With DFT-PBE, we obtain for SrCo9Pb2 [P4/mbm] a volume of 15 Å^3/atom.